{"compound": "Mo single atom + V_S(top) + V_S(bottom), nearest pair, in free-standing 1T-HfS2 monolayer", "system": "at the transition state for passing through", "method": "r²SCAN+rVV10", "remark": "the spin state depends on the k-mesh", "local magnetic moment on the Mo atom from Hirshfeld partitioning [μ_B]": 0.87, "total magnetic moment [μ_B]": 0}